{"formula": "F-terminated amorphous Al2O3 (7.2 F nm⁻²)", "case": "C atom (bonded to H, N and C; one of 2 alike) of intact adsorbed pyridine, adsorbed at an areal density of 0.90/nm²", "xc": "r²SCAN on r²SCAN+rVV10 geometries", "remark": "one small patch, and a learned potential made the glass; the surface is metastable, as it has a lower form", "Bader charge of C (ground state) [e]": 0.42, "Bader charge of C (with the core hole, counting its charge) [e]": -0.69, "adsorbate's gain of Bader electrons with the core hole (which overstates the charge transfer)": 0.09, "range of the initial-state C 1s shifts over the like atoms (highest less lowest) [eV]": 0.11}
{"formula": "hydroxylated wurtzite ZnO(0001), with 5.6 bridging OH per nm²", "case": "C atom (in C2H5O3Zn; bonded to 2 H, C and Zn) of the adsorbed product of the step O-ZnEt* + O3 → O-Zn(CH2CH2-OOOH)* (earlier: ZnEt2 binds at O-H and loses Et as C2H6), coverage 0.92 per nm²", "xc": "r²SCAN on r²SCAN+rVV10 geometries", "remark": "the slab has an unscreened polarization field; the product may have lower forms", "Bader charge of C (ground state) [e]": -0.26, "Bader charge of C (with the core hole, counting its charge) [e]": -1.13, "adsorbate's gain of Bader electrons with the core hole (which overstates the charge transfer)": 0.22}